DFT results

MS-B86bl gives the (110) face of AuNiSb (F-43m) (10.6 Å thick) (remark: doubtful) a DOS within ~0.2 eV of EF of 0.624 states/eV per atom.